DFT results

When 3-atom platinum cluster on the (111) surface of silver (lowest-energy structure found, unreacted with the surface) is calculated with r2SCAN+rVV10 (remark: this method missed its lab check), the −E$_{form}$ per atom of the adsorbed cluster, relative to isolated adatoms (positive = stable) is 0.60 eV, the reaction energy for cluster(N) → cluster(N−1) + isolated adatom, all adsorbed is 1.08 eV, the energy per atom above the bulk-metal reference is 1.47 eV and the E$_b$/n relative to isolated gas-phase atoms (positive = bound) is 4.64 eV. We ran r2SCAN+rVV10 on W_6 adsorbed on pristine β-Si$_3$N$_4$(0001) (lowest-energy structure found, unreacted with the surface) (remark: this method missed its lab check; rests on an intact structure that is metastable against reacting with the surface; the surface is metastable, as it has a lower form) and found that its −E$_{form}$ per atom of the adsorbed cluster, relative to isolated adatoms (positive = stable) is -0.19 eV, its energy per atom above the bulk-metal reference is 1.85 eV, its E$_b$/n relative to isolated gas-phase atoms (positive = bound) is 6.51 eV, its ΔE of fission into supported clusters of size 4 and 2 is -0.82 eV and its ΔE of fission into supported clusters of size 3 and 3 is -1.92 eV. We ran rev-vdW-DF2 on an adsorbed aluminum cluster of 5 atoms on clean MgO(100) (lowest-energy structure found, unreacted with the surface) (remark: the same calculation in r2SCAN+rVV10 missed its lab check) and found that its −E$_{form}$ per atom of the adsorbed cluster, relative to isolated adatoms (positive = stable) is 1.09 eV, its reaction energy for cluster(N) → cluster(N−1) + isolated adatom, all adsorbed is 0.97 eV, its energy per atom above the bulk-metal reference is 1.01 eV, its E$_b$/n relative to isolated gas-phase atoms (positive = bound) is 2.33 eV and its ΔE of fission into supported clusters of size 3 and 2 is 1.87 eV. When Ru_3 cluster on α-cristobalite SiO$_2$(101) with 4.9 single silanols per nm² (lowest-energy structure found, unreacted with the surface) is calculated with DFT (PBEsol) (remark: the same calculation in r2SCAN+rVV10 missed its lab check; may include a change of the surface itself; rests on an intact structure that is metastable against reacting with the surface; the flat form isn't level), the −E$_{form}$ per atom of the adsorbed cluster, relative to isolated adatoms (positive = stable) is 2.22 eV and the reaction energy for cluster(N) → cluster(N−1) + isolated adatom, all adsorbed is 3.65 eV.